Simulation summary

At the r²SCAN level, tetragonal Heusler FeRh2Sb shows a permittivity at 633 nm (ε1) of 7.0 and a permittivity at 633 nm (ε2) of 22. According to r²SCAN, the Sr-Mg-In compound SrMg6In4 in P-6m2, No. 187 has a permittivity at 633 nm (ε1) of -13 and a permittivity at 633 nm (ε2) of 38. According to r²SCAN, Mg2CuGa in Cmcm has a permittivity at 633 nm (ε1) of -11 and a permittivity at 633 nm (ε2) of 22. According to r²SCAN, Nb3SnH2 (niobium tin hydride) in Ama2, No. 40 has a permittivity at 633 nm (ε1) of 6.8 and a permittivity at 633 nm (ε2) of 30. At the r²SCAN level, Nb2Mn3Si (niobium manganese silicide) in P6_3/mmc, No. 194 shows a permittivity at 633 nm (ε1) of -2.3 and a permittivity at 633 nm (ε2) of 31. At the r²SCAN+rVV10 level, InTaS2 (indium tantalum sulfide) in P6_3/mmc, No. 194 shows a permittivity at 633 nm (ε1) of 3.8 and a permittivity at 633 nm (ε2) of 7.5. At the r²SCAN level, Nb2PtGa in Pmmm shows a permittivity at 633 nm (ε1) of 4.7 and a permittivity at 633 nm (ε2) of 26. At the r²SCAN level, Ti4RuS8 (titanium ruthenium sulfide) in C2/m, No. 12 shows a permittivity at 633 nm (ε1) of 7.3 and a permittivity at 633 nm (ε2) of 8.7. At the r²SCAN level, the Mg-Pd-Ga compound Mg5Pd2Ga5 in C2/m, No. 12 shows a permittivity at 633 nm (ε1) of -14 and a permittivity at 633 nm (ε2) of 22. According to r²SCAN, Rh2IrO6 (rhodium iridium oxide) in Pnnm, No. 58 has a permittivity at 633 nm (ε1) of 4.3 and a permittivity at 633 nm (ε2) of 5.8. At the r²SCAN level, Y2Zn3Ge (yttrium zinc germanide) in Fmmm, No. 69 shows a permittivity at 633 nm (ε1) of -1.5 and a permittivity at 633 nm (ε2) of 14. At the r²SCAN level, Hf6Zr2N (hafnium zirconium nitride) in Fm-3m, No. 225 shows a permittivity at 633 nm (ε1) of -5.4 and a permittivity at 633 nm (ε2) of 19. At the r²SCAN level, Y6Ge2PSe3 in C2/m, No. 12 shows a permittivity at 633 nm (ε1) of 5.6 and a permittivity at 633 nm (ε2) of 9.1. According to r²SCAN+rVV10, La4P2SeCl in P2/m, No. 10 has a permittivity at 633 nm (ε1) of 0.83 and a permittivity at 633 nm (ε2) of 1.5. According to r²SCAN, Sc2PTe in R-3m, No. 166 has a permittivity at 633 nm (ε1) of 6.6 and a permittivity at 633 nm (ε2) of 10. At the r²SCAN level, the Nb-Pd-Pt compound Nb6PdPt in I4/mmm, No. 139 shows a permittivity at 633 nm (ε1) of -7.3 and a permittivity at 633 nm (ε2) of 34. At the r²SCAN level, TmPtP in P-6m2 shows a permittivity at 633 nm (ε1) of 3.1 and a permittivity at 633 nm (ε2) of 15. According to r²SCAN, the Mg-Ag-Au compound Mg2Ag2Au3 in C2/m, No. 12 has a permittivity at 633 nm (ε1) of -16 and a permittivity at 633 nm (ε2) of 8.6. At the r²SCAN level, the Y-Pt-In compound YPtIn in P-62m, No. 189 shows a permittivity at 633 nm (ε1) of 4.1 and a permittivity at 633 nm (ε2) of 18. At the r²SCAN level, the Hf-Ta-Al compound HfTaAl2 in P4/mmm, No. 123 shows a permittivity at 633 nm (ε1) of -4.5 and a permittivity at 633 nm (ε2) of 18. According to r²SCAN, Pt3Cu3Zn2 in Pmmm has a permittivity at 633 nm (ε1) of -7.5 and a permittivity at 633 nm (ε2) of 18. According to r²SCAN, CuZnSb2 (copper zinc antimonide) in P-3m1, No. 164 has a permittivity at 633 nm (ε1) of -15 and a permittivity at 633 nm (ε2) of 15. At the r²SCAN level, the Pt-Cu-Au compound Pt3Cu4Au2 in C2/m, No. 12 shows a permittivity at 633 nm (ε1) of -11 and a permittivity at 633 nm (ε2) of 20. According to r²SCAN, Zr6SbN in R-3, No. 148 has a permittivity at 633 nm (ε1) of 3.1 and a permittivity at 633 nm (ε2) of 20.